crystal; space group; system; method; remark; top optical phonon [cm-1]
TlCdRhCl6; P312; -0.5% biaxial strain in the (10-10) plane; r2SCAN; without LO-TO splitting; 309